Computed values

Ir2O5 (space group C2/c) by r2SCAN → fractional change in magnetic moment per fractional change in volume 3.03, bulk modulus 189 GPa
Co₇Al₁₂ (space group P1̄) by r2SCAN → fractional change in magnetic moment per fractional change in volume 1.93, bulk modulus 151 GPa
ScCoPdIn (space group F-43m) by r2SCAN → fractional change in magnetic moment per fractional change in volume 0.75, bulk modulus 121 GPa
Fe₂Pd₃Ag (space group P4/mmm) by r2SCAN → fractional change in magnetic moment per fractional change in volume 0.32, bulk modulus 158 GPa
Ce₂Ni₅B₄ (space group C2/m) by r2SCAN → fractional change in magnetic moment per fractional change in volume 3.35, bulk modulus 143 GPa
V₂Fe₃Zn₂ (space group Cmmm) by r2SCAN → fractional change in magnetic moment per fractional change in volume 1.76, bulk modulus 116 GPa
CeAuAl₃ (space group I4mm) by r2SCAN → fractional change in magnetic moment per fractional change in volume 0.58, bulk modulus 90.4 GPa
Gd₅Pt₂In₄ (space group Pbam) by r2SCAN → fractional change in magnetic moment per fractional change in volume 0.01, bulk modulus 72.8 GPa